Simulation summary

crystal	symmetry	case	method	remark	substitution energy [eV]
Sr3IrN3	P63/m	O substituting for N, 1 in 12	DFT (PBEsol)	-	-2.7
Pt8W	No. 139	silver replacing platinum (next to 10 Pt and 2 W), substitution level 1/24	r2SCAN+SOC	doubtful: it includes the strain energy of another functional's geometry	0.6
ScAlGe	P4/nmm	Hf substituting for Sc, 1 in 8	revTPSS	doubtful: it includes the strain energy of another functional's geometry	0.3
Ag2GeSbS4	No. 31	nitrogen replacing sulfur (site 2 of 3), substitution level 1/16	hybrid DFT (HSE06)	doubtful: the cells may differ in a second way, such as a distortion that only some of them made, so their differences needn't come from the stated change	1.1
SnLa2SrO6	No. 14	indium replacing tin, substitution level 1/4	DFT (PBEsol)	-	1.5
Ba2Mg3In4Al	C222	Zn substituting for Mg (4-fold site), 1 in 9	hybrid DFT (HSE06)	doubtful: it includes the strain energy of another functional's geometry	0.1
In4La3Ge	No. 140	tin replacing indium, substitution level 1/16	optB88-vdW	doubtful: it includes the strain energy of another functional's geometry	-0.5
LaCuO3	Imma	Zn substituting for Cu, 1 in 8	PET-OMat-S (machine-learned potential)	-	-1.0
TaPd	P4/nmm	Cd substituting for Pd, 1 in 16	SevenNet-l3i5 (machine-learned potential)	-	1.5
benitoite-type BaSi4O9	-	gold replacing silicon (6-fold site), substitution level 1/8	hybrid DFT (HSE06)	-	10.6
ordered CdSe0.5Te0.5	No. 26	antimony replacing selenium, substitution level 1/8	r2SCAN+D3(BJ)-ATM	doubtful: it includes the strain energy of another functional's geometry	2.3
BiLa2O2	No. 139	vanadium replacing lanthanum, substitution level 1/10	BLYP	doubtful: it includes the strain energy of another functional's geometry	4.3
AlCuNi2	No. 119	cobalt replacing nickel (site 1 of 2), substitution level 1/16	DFT (r2SCAN)	doubtful: it includes the strain energy of another functional's geometry	0.5
A15 PtNb3	-	copper replacing niobium, substitution level 1/24	DFT (PBEsol)	-	0.7
Zn3Zr3N	No. 227	titanium replacing zirconium, substitution level 1/12	hybrid DFT (HSE06)	-	0.3
MoZr2HfC4	No. 160	tantalum replacing molybdenum, substitution level 1/4	DFT (r2SCAN)	-	-1.7
In6P3AsSb2	No. 6	selenium replacing phosphorus (site 2 of 3), substitution level 1/6	DFT (r2SCAN)	doubtful	-0.2
V3Cr3Mn2	Pmmm	Co substituting for Cr (next to 2 Cr and 6 V), 1 in 12	SevenNet-l3i5 (machine-learned potential)	-	0.1
Sn6ScCa	No. 123	hafnium replacing scandium, substitution level 1/4	DFT (PBEsol)	-	1.2
copper metasilicate (CuSiO3)	No. 51	arsenic replacing oxygen (2-fold site), substitution level 1/24	TM	not the ground state; doubtful: it includes the strain energy of another functional's geometry	5.6
Ni5Si2	No. 10	gold replacing nickel (11-fold site), substitution level 1/20	MACE-MPA-0 (machine-learned potential)	-	1.1
Al4SnO7	No. 31	gold replacing tin, substitution level 1/4	DFT (r2SCAN)	-	4.7
Sn2K2S5	No. 15	selenium replacing sulfur (site 1 of 3), substitution level 1/20	optPBE-vdW	doubtful: it includes the strain energy of another functional's geometry	0.2
TiSn3S8	P3m1	I substituting for S (site 7 of 8), 1 in 24	rVV10	-	0.4